Computed values

At the DFT-PBEsol level, the (11-20) surface of Rb2K2CdP2 (R-3m) (5.8 Å film) shows an ionisation energy of 2.0 eV.